First-principles data

With r²SCAN, we obtain for TiCrAs (space group P-62m) a calculated band gap of 0.00 eV.